First-principles data

tantalum vanadium sulfide (Ta3VS6) (space group P6322, no. 182); r²SCAN+rVV10; ρ 7.50 g cm⁻³; formation energy with respect to competing phases -47 meV atom⁻¹; atomisation energy per atom 6.22 eV atom⁻¹; density of states at the Fermi energy 0.05 per eV per atom
UO2Cl (space group C2/m, no. 12); r²SCAN+rVV10; ρ 6.64 g cm⁻³; formation energy with respect to competing phases -28 meV atom⁻¹; atomisation energy per atom 6.35 eV atom⁻¹